Relaxed structures from a DFT study of these cases:
- C on O's site with added H near the interface of amorphous HfO2 on amorphous InGaZnO4
- C on O's site near the interface of amorphous HfO2 on amorphous InGaZnO4

They can include metastable forms and reference structures, such as a clean host or a free molecule. Learned potentials proposed many of the starting structures, and made any amorphous part.

A periodic cell (CGa20Hf40In20O159Zn20, charge +1, net moment 1 μB), relaxed in r2SCAN:
260
Lattice="11 0 0 0 11 0 0 0 26.3517" pbc="T T T"
O 7.813 1.038 0.034
O 6.028 8.395 0.137
In 1.772 9.352 0.179
O 4.491 5.654 0.391
O 5.148 0.082 0.459
Ga 0.953 4.408 0.727
In 9.419 2.265 0.804
O 3.41 8.213 0.75
O 10.458 5.696 0.924
Zn 5.239 2.043 0.969
O 0.261 8.071 1.091
O 7.601 9.796 1.541
O 7.195 5.497 1.736
Zn 7.006 7.62 1.686
In 1.913 1.126 1.821
In 4.78 9.575 1.837
In 9.685 9.69 1.793
O 0.73 10.416 1.772
Zn 7.228 0.631 2.03
O 1.919 5.523 1.958
O 0.951 3.012 2.074
O 3.701 2.16 2.192
Ga 9.016 5.562 2.215
In 3.806 6.491 2.154
O 6.662 2.495 2.279
O 8.852 7.525 2.289
Ga 0.62 6.805 2.371
O 9.239 0.943 2.551
O 9.266 3.711 2.617
Zn 6.182 4.254 2.916
O 5.353 7.786 2.869
O 3.132 10.461 2.861
Zn 2.905 3.726 2.975
O 1.732 7.936 3.35
O 5.813 10.908 3.361
O 4.471 4.848 3.452
Ga 1.408 9.845 3.537
O 10.461 5.973 3.604
Zn 4.193 0.948 3.719
Zn 8.089 2.557 3.781
In 0.11 3.941 3.825
O 10.319 9.512 3.882
O 1.209 0.77 4.088
In 10.144 0.62 4.504
In 9.189 7.681 4.471
O 7.661 6.15 4.643
O 1.986 4.084 4.662
Ga 6.864 10.479 4.783
In 5.78 7.391 4.915
O 7.426 8.791 4.895
O 6.737 3.381 4.969
O 3.657 6.811 4.991
O 8.137 0.828 5.175
O 10.169 2.763 5.22
Ga 2.162 7.72 5.157
O 3.737 1.813 5.375
O 1.809 9.488 5.463
In 3.681 4.813 5.609
Ga 7.238 4.886 5.904
Zn 5.454 2.2 6.036
In 2.033 0.714 6.098
O 0.877 6.756 6.168
O 5.974 0.152 6.271
O 5.591 5.604 6.349
C 10.636 7.283 6.39
O 10.846 0.065 6.466
Zn 10.988 9.208 6.469
O 5.063 8.457 6.64
Ga 10.608 2.969 6.987
Ga 7.723 0.969 7.072
O 8.307 4.875 7.41
Ga 4.894 10.093 7.365
O 1.065 1.961 7.638
O 3.292 4.487 7.648
O 3.167 10.723 7.641
O 6.469 2.269 7.683
Ga 9.75 6.045 7.656
O 9.169 2.116 7.807
O 10.942 4.576 7.776
Zn 5.473 6.979 7.78
O 8.466 10.529 7.986
Zn 1.629 4.988 8.422
In 10.359 0.379 8.52
O 7.194 7.23 8.701
O 0.612 9.483 8.721
In 7.802 3.45 8.93
O 5.726 10.401 8.975
Zn 2.064 2.18 9.224
In 7.51 9.179 9.225
Ga 2.389 9.992 9.181
Ga 4.284 4.487 9.297
O 4.474 6.401 9.308
Zn 5.506 1.343 9.418
O 10.233 6.668 9.399
O 3.966 2.643 9.58
O 3.619 8.861 9.944
O 6.112 4.466 10.027
Ga 10.877 8.353 10.044
O 2.364 5.354 10.207
O 2.154 0.413 10.273
O 7.172 1.927 10.264
O 10.098 0.941 10.46
In 6.332 6.593 10.573
Ga 3.13 7.117 10.589
O 9.254 9.082 10.566
O 8.93 3.968 10.663
Ga 9.613 5.677 10.838
O 1.394 2.701 10.995
O 1.371 7.911 11.058
O 6.46 8.768 11.072
Ga 4.874 9.801 11.079
O 5.072 0.615 11.297
In 8.286 0.624 11.372
Zn 0.677 0.61 11.603
In 3.438 1.808 11.611
Zn 6.807 3.357 11.699
Ga 1.71 4.347 11.743
O 8.17 6.452 11.652
O 10.976 5.14 11.94
O 4.537 6.729 11.898
O 3.528 3.877 12.184
In 9.819 3.209 12.498
In 8.581 8.448 12.541
O 0.251 9.937 12.566
O 4.169 9.368 12.751
O 7.902 2.144 12.897
Ga 4.485 5.208 12.904
Ga 1.039 8.316 12.957
O 8.082 10.488 13.043
O 10.763 1.55 13.222
O 6.215 4.536 13.159
O 2.615 0.972 13.317
O 10.377 7.459 13.343
O 1.997 6.674 13.432
Zn 5.498 8.25 13.47
O 1.193 3.902 13.629
Zn 7.754 5.821 13.755
O 7.205 7.653 13.849
O 9.367 4.599 14.018
Zn 10.243 10.707 13.96
Hf 0.209 5.714 14.143
Zn 3.266 10.284 14.151
Hf 1.427 2.089 14.485
Hf 7.412 0.967 14.642
O 4.256 5.504 14.727
O 1.827 8.838 14.732
O 5.647 2.253 15.066
Hf 2.978 7.123 15.258
O 4.693 8.214 15.303
Hf 5.676 4.231 15.404
O 8.957 10.881 15.412
O 0.657 0.307 15.524
O 8.42 2.362 15.729
O 7.335 5.225 15.715
O 6.075 10.826 15.716
O 2.876 2.604 15.845
O 1.637 5.652 15.831
O 0.088 2.791 15.936
O 10.188 6.022 15.922
O 3.338 10.721 16.046
Hf 9.187 4.268 16.216
Hf 4.512 1.254 16.516
Hf 9.996 1.159 16.587
Hf 1.302 9.729 16.71
Hf 5.829 9.032 16.757
O 7.513 8.059 16.92
O 2.399 7.851 17.128
O 10.8 8.265 17.133
O 5.365 4.271 17.33
Hf 1.76 3.356 17.476
Hf 0.597 6.417 17.451
O 10.88 4.343 17.653
O 10.47 10.608 17.841
O 5.083 7.402 17.895
O 5.842 1.466 18.026
O 8.305 4.616 17.984
Hf 6.751 6.11 18.128
Hf 9.034 8.764 18.133
O 9.33 2 18.311
O 3.459 2.272 18.257
O 2.247 10.263 18.342
O 5.096 9.92 18.507
O 2.111 5.145 18.552
O 7.958 10.414 18.566
O 1.017 1.983 18.655
Hf 3.543 8.497 18.994
Hf 5.207 3.215 19.134
O 8.116 7.184 19.183
Hf 9.826 3.808 19.317
O 10.591 6.118 19.325
Hf 9.651 0.445 19.645
Hf 6.298 0.253 19.734
Hf 2.543 0.844 19.666
O 5.842 5.29 19.684
O 1.664 7.77 19.675
O 9.975 8.889 19.982
O 6.834 2.503 20.143
O 4.545 1.273 20.364
Hf 1.393 5.768 20.374
O 0.492 0.173 20.608
O 8.648 4.805 20.573
O 4.267 7.599 20.646
O 2.982 9.921 20.603
O 0.436 4.034 20.727
O 9.663 2.228 20.785
O 4.144 3.84 20.763
O 8.092 0.181 20.922
Hf 9.266 6.737 20.904
Hf 0.796 9.122 21.026
O 2.257 1.996 21.369
O 5.964 9.933 21.436
Hf 4.688 5.719 21.557
Hf 7.524 3.54 21.712
O 0.178 7.035 21.753
O 7.881 7.851 21.843
Hf 0.372 2.25 21.863
O 2.56 5.939 21.988
Hf 4.166 9.224 22.234
Hf 4.111 2.334 22.285
O 6.528 5.221 22.264
Hf 7.875 9.8 22.391
O 2.08 8.694 22.6
O 10.046 9.572 22.568
O 3.998 0.215 22.83
O 6.143 2.404 22.843
O 8.988 5.715 22.885
O 5.07 7.413 23.098
O 4.169 4.294 23.173
O 8.657 2.972 23.295
O 0.606 0.839 23.444
Hf 1.546 6.966 23.444
O 0.365 3.42 23.522
Hf 7.272 6.737 23.544
O 8.489 0.149 23.989
O 7.253 8.76 24.13
O 3.246 2.148 24.265
Hf 10.374 10.464 24.35
Hf 9.678 4.471 24.367
O 6.093 0.292 24.538
Hf 7.258 2.008 24.567
O 0.106 6.06 24.615
O 3.904 9.27 24.572
O 2.962 6.331 24.722
Hf 4.101 0.261 24.844
O 5.925 5.838 24.84
O 0.598 8.679 24.867
Hf 1.171 2.121 24.986
Hf 4.026 4.324 25.13
O 8.511 6.337 25.297
Hf 4.599 7.412 25.289
O 5.574 3.024 25.667
O 8.244 3.602 25.686
Hf 7.221 10.026 25.784
O 10.734 0.906 25.889
Hf 10.167 7.335 25.861
O 9.284 9.3 25.909
O 10.775 3.438 25.971
O 2.294 3.694 26.008
O 2.354 0.428 26.087
Zn 6.875 4.918 26.265

A periodic cell (CGa20Hf40In20O159Zn20, charge +2), relaxed in r2SCAN:
260
Lattice="11 0 0 0 11 0 0 0 26.3517" pbc="T T T"
O 7.809 1.039 0.027
O 6.003 8.414 0.12
In 1.803 9.342 0.147
O 4.484 5.645 0.395
O 5.16 0.087 0.458
Ga 0.967 4.415 0.744
In 9.419 2.262 0.771
O 3.401 8.193 0.792
O 10.489 5.691 0.949
Zn 5.248 2.039 0.964
O 0.255 8.099 1.117
O 7.623 9.798 1.545
Zn 6.94 7.496 1.554
O 7.163 5.421 1.707
In 9.718 9.788 1.708
In 1.927 1.153 1.783
In 4.816 9.558 1.821
O 0.762 10.418 1.792
Zn 7.238 0.626 2.019
O 1.899 5.546 2.003
O 0.968 3.035 2.11
Ga 8.994 5.511 2.12
O 8.801 7.462 2.09
O 3.71 2.174 2.188
In 3.81 6.46 2.17
O 6.681 2.475 2.296
Ga 0.62 6.843 2.404
O 9.29 0.922 2.498
O 9.274 3.714 2.637
O 3.184 10.478 2.84
Zn 6.156 4.22 2.924
O 5.381 7.755 2.852
Zn 2.865 3.704 3.007
O 5.817 10.907 3.344
O 1.7 7.97 3.424
O 4.454 4.794 3.462
Ga 1.509 9.881 3.499
Zn 4.22 0.975 3.705
O 10.413 6.075 3.656
Zn 8.065 2.588 3.81
In 0.089 4.008 3.836
O 10.221 9.48 3.943
O 1.226 0.77 4.071
In 8.99 7.723 4.186
In 10.155 0.696 4.454
O 7.645 6.17 4.647
O 1.946 4.127 4.694
Ga 6.857 10.51 4.77
O 3.669 6.756 4.886
In 5.752 7.391 4.917
O 7.376 8.806 4.945
O 6.722 3.419 4.985
O 8.132 0.858 5.141
O 10.169 2.787 5.214
Ga 2.332 7.833 5.184
O 3.737 1.855 5.356
O 1.854 9.55 5.435
In 3.698 4.769 5.607
Ga 7.234 4.913 5.93
Zn 10.85 9.221 6.028
In 2.045 0.724 6.098
Zn 5.446 2.206 6.062
O 5.965 0.157 6.259
O 10.823 0.044 6.394
O 5.587 5.639 6.352
O 1.045 6.848 6.371
C 10.877 7.303 6.526
O 4.893 8.457 6.596
Ga 10.62 2.935 6.99
Ga 7.733 0.965 7.064
O 8.35 4.884 7.4
Ga 4.882 10.099 7.356
O 1.064 1.914 7.635
O 3.322 4.449 7.638
O 3.165 10.745 7.65
O 6.491 2.272 7.675
O 0.002 4.556 7.733
Ga 9.805 6.003 7.694
O 9.182 2.09 7.799
Zn 5.425 7.027 7.781
O 8.463 10.491 7.929
In 10.371 0.286 8.472
Zn 1.668 4.918 8.468
O 7.158 7.252 8.666
O 0.625 9.471 8.761
In 7.829 3.429 8.937
O 5.738 10.397 8.945
Zn 2.075 2.139 9.229
In 7.512 9.185 9.231
Ga 2.394 9.98 9.187
Ga 4.324 4.461 9.288
O 4.469 6.376 9.301
Zn 5.516 1.322 9.434
O 10.248 6.669 9.401
O 3.98 2.627 9.581
O 3.631 8.843 9.934
O 6.141 4.456 10.011
Ga 10.893 8.367 10.085
O 2.367 5.338 10.222
O 2.184 0.398 10.29
O 7.185 1.91 10.264
O 10.117 0.897 10.405
O 8.967 3.958 10.645
In 6.335 6.589 10.558
Ga 3.133 7.101 10.595
O 9.247 9.066 10.566
Ga 9.623 5.674 10.848
O 1.397 2.691 10.983
O 1.385 7.889 11.077
O 6.455 8.757 11.065
Ga 4.867 9.78 11.097
O 5.077 0.592 11.298
In 8.33 0.621 11.37
Zn 0.675 0.593 11.584
In 3.446 1.791 11.622
O 8.17 6.446 11.636
Zn 6.811 3.338 11.703
Ga 1.714 4.328 11.752
O 10.985 5.138 11.945
O 4.545 6.71 11.89
O 3.53 3.857 12.195
In 9.832 3.209 12.509
In 8.581 8.439 12.547
O 0.243 9.916 12.551
O 4.158 9.34 12.758
O 7.918 2.137 12.89
Ga 4.49 5.194 12.903
Ga 1.044 8.304 12.97
O 8.085 10.481 13.034
O 10.767 1.529 13.198
O 6.221 4.521 13.154
O 2.622 0.957 13.325
O 10.377 7.446 13.343
O 2 6.659 13.445
Zn 5.494 8.228 13.477
O 1.181 3.882 13.627
Zn 7.753 5.809 13.758
O 7.204 7.637 13.845
O 9.365 4.595 14.02
Zn 10.242 10.694 13.952
Hf 0.212 5.704 14.148
Zn 3.268 10.268 14.159
Hf 1.425 2.067 14.486
Hf 7.409 0.958 14.636
O 4.263 5.497 14.725
O 1.825 8.825 14.736
O 5.643 2.243 15.063
Hf 2.98 7.108 15.265
O 4.691 8.207 15.309
Hf 5.678 4.221 15.405
O 8.951 10.872 15.405
O 0.648 0.293 15.518
O 8.413 2.354 15.724
O 7.334 5.218 15.719
O 6.071 10.818 15.714
O 2.869 2.591 15.843
O 1.639 5.635 15.839
O 0.081 2.779 15.932
O 10.188 6.012 15.925
O 3.332 10.711 16.052
Hf 9.184 4.258 16.218
Hf 4.508 1.245 16.513
Hf 9.987 1.149 16.582
Hf 1.297 9.719 16.71
Hf 5.827 9.027 16.758
O 7.509 8.048 16.92
O 2.395 7.842 17.133
O 10.796 8.257 17.134
O 5.362 4.27 17.33
Hf 1.756 3.35 17.472
Hf 0.593 6.409 17.452
O 10.877 4.334 17.654
O 10.465 10.601 17.84
O 5.078 7.397 17.899
O 5.838 1.463 18.026
O 8.302 4.61 17.989
Hf 6.748 6.105 18.124
Hf 9.03 8.758 18.129
O 9.325 1.997 18.305
O 3.455 2.266 18.256
O 2.239 10.254 18.346
O 5.09 9.917 18.509
O 2.108 5.135 18.556
O 7.952 10.407 18.563
O 1.014 1.98 18.66
Hf 3.54 8.49 18.988
Hf 5.201 3.213 19.129
O 8.112 7.179 19.182
Hf 9.82 3.805 19.317
O 10.59 6.11 19.328
Hf 9.646 0.444 19.638
Hf 6.293 0.25 19.726
Hf 2.536 0.842 19.661
O 5.841 5.284 19.688
O 1.664 7.761 19.68
O 9.971 8.871 19.985
O 6.827 2.506 20.144
O 4.54 1.271 20.368
Hf 1.39 5.759 20.372
O 0.485 0.168 20.61
O 8.651 4.809 20.583
O 2.973 9.915 20.604
O 0.432 4.029 20.735
O 4.267 7.6 20.652
O 9.662 2.222 20.777
O 4.138 3.84 20.761
O 8.086 0.177 20.916
Hf 9.261 6.747 20.899
Hf 0.796 9.117 21.017
O 2.252 1.988 21.374
O 5.954 9.934 21.441
Hf 4.682 5.717 21.549
Hf 7.507 3.557 21.703
O 0.172 7.03 21.758
O 7.866 7.851 21.846
Hf 0.365 2.25 21.857
O 2.556 5.939 21.99
Hf 4.152 9.222 22.223
Hf 4.105 2.332 22.277
O 6.518 5.237 22.272
Hf 7.859 9.799 22.382
O 2.069 8.693 22.606
O 10.037 9.567 22.568
O 3.987 0.207 22.84
O 6.138 2.406 22.848
O 8.982 5.728 22.9
O 5.045 7.439 23.123
O 4.162 4.29 23.167
O 8.658 2.982 23.274
Hf 1.53 6.962 23.436
O 0.606 0.842 23.45
O 0.363 3.422 23.527
Hf 7.271 6.744 23.558
O 8.491 0.167 23.981
O 7.268 8.767 24.137
O 3.251 2.159 24.279
Hf 10.376 10.46 24.329
Hf 9.682 4.479 24.358
O 6.09 0.286 24.528
Hf 7.279 1.991 24.533
O 0.097 6.068 24.636
O 3.84 9.274 24.634
O 2.943 6.31 24.729
Hf 4.099 0.263 24.844
O 5.915 5.846 24.843
O 0.588 8.678 24.877
Hf 1.167 2.126 24.984
Hf 4.006 4.315 25.118
O 8.507 6.345 25.32
Hf 4.568 7.401 25.283
O 5.586 3.048 25.682
O 8.258 3.588 25.674
Hf 7.219 10.033 25.779
O 10.738 0.9 25.904
Hf 10.154 7.341 25.886
O 9.289 9.321 25.9
O 10.784 3.444 25.983
O 2.296 3.681 26.035
O 2.352 0.435 26.092
Zn 6.801 4.818 26.238

A periodic cell (CGa20Hf40In20O159Zn20, charge +2), relaxed in r2SCAN:
260
Lattice="11 0 0 0 11 0 0 0 26.3517" pbc="T T T"
O 7.833 1.033 0.049
O 6.046 8.405 0.117
In 1.791 9.326 0.211
O 4.521 5.64 0.406
O 5.172 0.076 0.469
Ga 0.955 4.445 0.739
In 9.436 2.257 0.809
O 3.427 8.193 0.789
Zn 5.261 2.029 0.971
O 10.46 5.689 0.951
O 0.297 8.046 1.186
Zn 7.053 7.628 1.62
O 7.63 9.78 1.555
O 7.237 5.51 1.719
In 1.908 1.119 1.803
In 4.783 9.57 1.828
In 9.704 9.661 1.819
O 0.727 10.407 1.822
Zn 7.256 0.609 2.039
O 1.937 5.549 2.003
O 0.979 3.026 2.082
O 3.706 2.12 2.176
Ga 9.052 5.594 2.239
In 3.866 6.444 2.188
O 6.696 2.459 2.298
O 8.856 7.534 2.361
Ga 0.744 6.875 2.536
O 9.256 0.94 2.592
O 9.285 3.746 2.641
Zn 6.239 4.233 2.831
O 5.43 7.785 2.817
Zn 2.881 3.694 2.931
O 3.15 10.446 2.928
O 4.519 4.695 3.411
O 5.825 10.879 3.358
O 1.833 8.024 3.515
Ga 1.396 9.872 3.575
Zn 4.214 0.952 3.714
O 10.524 6.039 3.704
Zn 8.121 2.565 3.8
In 0.11 3.949 3.823
O 10.324 9.46 3.985
O 1.181 0.779 4.112
In 9.193 7.67 4.532
In 10.123 0.594 4.555
O 7.733 6.088 4.616
O 1.98 4.073 4.651
O 3.776 6.69 4.659
In 5.887 7.279 4.801
Ga 6.844 10.444 4.792
O 6.775 3.365 5.018
O 7.394 8.748 5.042
O 8.114 0.785 5.199
O 10.127 2.756 5.19
Ga 2.864 8.119 5.169
O 3.733 1.873 5.351
In 3.735 4.722 5.525
O 1.871 9.589 5.55
Ga 7.268 4.877 5.928
Zn 5.456 2.203 6.017
In 1.997 0.846 6.107
O 5.907 0.131 6.238
O 5.61 5.657 6.304
O 4.548 8.495 6.403
O 10.848 0.001 6.494
Zn 0.146 9.104 6.56
Ga 10.531 3.102 6.944
C 1.672 7.239 6.851
Ga 7.694 0.994 7.066
Ga 4.768 10.124 7.296
O 0.063 4.812 7.394
O 8.388 4.937 7.392
Ga 9.78 6.241 7.498
O 0.994 2.089 7.627
O 3.328 4.423 7.566
O 6.444 2.272 7.678
Zn 5.304 7.08 7.665
O 3.095 10.837 7.674
O 9.15 2.188 7.783
O 1.926 7.118 7.96
O 8.434 10.595 8.007
Zn 1.634 4.786 8.436
In 10.332 0.433 8.497
O 7.012 7.343 8.549
O 0.578 9.463 8.664
In 7.771 3.474 8.922
O 5.661 10.37 8.868
Zn 2.038 2.144 9.228
Ga 4.288 4.47 9.228
O 4.407 6.4 9.212
In 7.465 9.222 9.197
Ga 2.349 9.998 9.184
O 10.213 6.685 9.293
Zn 5.467 1.307 9.395
O 3.939 2.635 9.574
O 3.575 8.851 9.922
O 6.097 4.493 9.955
Ga 10.842 8.353 10.019
O 2.351 5.277 10.176
O 2.081 0.406 10.267
O 7.115 1.942 10.262
O 10.065 0.944 10.441
In 6.283 6.624 10.475
Ga 3.079 7.077 10.531
O 9.221 9.079 10.516
O 8.959 3.955 10.603
Ga 9.603 5.678 10.762
O 1.357 2.694 10.986
O 1.334 7.888 11.015
O 6.421 8.775 11.025
Ga 4.815 9.755 11.098
O 5.005 0.57 11.239
In 8.257 0.638 11.365
O 8.145 6.474 11.522
Zn 0.631 0.61 11.611
In 3.413 1.807 11.613
Zn 6.771 3.346 11.694
Ga 1.688 4.335 11.744
O 4.496 6.697 11.804
O 10.958 5.161 11.891
O 3.491 3.855 12.224
In 9.819 3.216 12.477
In 8.563 8.438 12.495
O 0.211 9.915 12.537
O 4.152 9.335 12.776
O 7.892 2.148 12.883
Ga 4.466 5.218 12.87
Ga 1.015 8.303 12.935
O 8.037 10.474 13.014
O 6.193 4.537 13.117
O 10.734 1.538 13.214
O 2.584 0.957 13.305
O 10.347 7.454 13.318
O 1.975 6.673 13.404
Zn 5.507 8.272 13.52
O 1.126 3.89 13.609
Zn 7.733 5.793 13.73
O 7.201 7.618 13.795
O 9.344 4.603 13.989
Zn 10.231 10.686 13.957
Hf 0.181 5.72 14.127
Zn 3.235 10.281 14.159
Hf 1.403 2.081 14.488
Hf 7.392 0.964 14.634
O 4.253 5.533 14.692
O 1.805 8.836 14.717
O 5.628 2.255 15.058
Hf 2.961 7.135 15.243
O 4.686 8.222 15.328
Hf 5.641 4.235 15.401
O 8.934 10.87 15.392
O 0.635 0.295 15.511
O 8.402 2.352 15.721
O 7.315 5.203 15.691
O 6.059 10.825 15.715
O 2.855 2.605 15.838
O 1.621 5.666 15.804
O 0.067 2.775 15.934
O 10.171 6.011 15.909
O 3.314 10.729 16.05
Hf 9.167 4.26 16.208
Hf 4.503 1.253 16.518
Hf 9.971 1.145 16.577
Hf 1.291 9.726 16.72
Hf 5.827 9.037 16.783
O 7.509 8.054 16.926
O 2.389 7.851 17.122
O 10.79 8.255 17.136
O 5.343 4.267 17.325
Hf 0.589 6.407 17.44
Hf 1.749 3.343 17.483
O 10.873 4.339 17.642
O 10.468 10.603 17.835
O 5.081 7.405 17.912
O 5.836 1.463 18.028
O 8.296 4.617 17.976
Hf 6.747 6.111 18.139
Hf 9.032 8.756 18.144
O 9.326 1.998 18.304
O 3.452 2.262 18.256
O 2.237 10.257 18.354
O 2.104 5.137 18.542
O 5.089 9.924 18.523
O 7.955 10.41 18.569
O 1.01 1.986 18.68
Hf 3.539 8.493 19.006
Hf 5.203 3.208 19.136
O 8.116 7.179 19.191
Hf 9.829 3.805 19.315
O 10.595 6.11 19.326
Hf 9.658 0.447 19.643
Hf 6.302 0.254 19.745
Hf 2.543 0.838 19.678
O 5.839 5.283 19.688
O 1.669 7.764 19.688
O 9.979 8.883 19.992
O 6.831 2.496 20.148
O 4.544 1.271 20.372
Hf 1.399 5.761 20.373
O 0.491 0.171 20.622
O 8.65 4.8 20.573
O 2.981 9.917 20.618
O 0.437 4.031 20.734
O 4.274 7.599 20.66
O 9.665 2.228 20.782
O 4.148 3.833 20.772
O 8.107 0.178 20.928
Hf 9.276 6.729 20.906
Hf 0.799 9.117 21.043
O 2.26 1.989 21.387
O 5.977 9.934 21.452
Hf 4.697 5.713 21.564
Hf 7.53 3.533 21.715
O 0.186 7.023 21.761
O 7.895 7.848 21.848
Hf 0.372 2.245 21.869
O 2.569 5.927 21.991
Hf 4.176 9.22 22.241
Hf 4.115 2.329 22.295
O 6.539 5.219 22.269
Hf 7.895 9.795 22.395
O 2.086 8.684 22.618
O 10.074 9.56 22.591
O 4.005 0.212 22.846
O 6.152 2.399 22.853
O 9.001 5.708 22.898
O 5.083 7.416 23.112
O 4.178 4.285 23.184
O 8.669 2.963 23.297
Hf 1.56 6.949 23.447
O 0.609 0.84 23.466
O 0.377 3.418 23.533
Hf 7.291 6.738 23.55
O 8.513 0.133 24.016
O 7.288 8.759 24.134
O 3.255 2.146 24.296
Hf 9.695 4.465 24.371
Hf 10.399 10.45 24.371
O 6.11 0.284 24.547
Hf 7.271 2.003 24.57
O 0.128 6.046 24.642
O 3.911 9.263 24.592
O 2.978 6.319 24.733
O 5.942 5.837 24.843
Hf 4.116 0.251 24.856
O 0.622 8.659 24.914
Hf 1.182 2.13 24.996
Hf 4.039 4.312 25.141
O 8.536 6.352 25.315
Hf 4.61 7.404 25.291
O 5.594 3.017 25.679
O 8.262 3.594 25.689
Hf 7.253 10.024 25.781
O 10.764 0.903 25.923
Hf 10.206 7.309 25.909
O 9.319 9.281 25.946
O 10.789 3.439 25.988
O 2.301 3.711 26.033
O 2.37 0.395 26.113
Zn 6.913 4.926 26.247
